Calculated properties

We ran PBEsol on InGaPAs in R3m ((0001) plane strained biaxially by -3%) (remark: without LO-TO splitting) and found that its top optical phonon is 363 cm⁻¹. We ran PET-OMAD-S (machine-learned potential) on SrMgAg5 in I-4m2 ([001] axis strained uniaxially by +0.75%) (remark: without LO-TO splitting) and found that its top optical phonon is 268 cm⁻¹. When δ′-NbN in P63/mmc (+0.8% uniaxial strain along [0001]) is calculated with HSE06 (remark: without LO-TO splitting), the top optical phonon is 685 cm⁻¹. We ran SevenNet-0 (machine-learned potential) on AuAgIn2 in Pm (remark: without LO-TO splitting) and found that its top optical phonon is 123 cm⁻¹.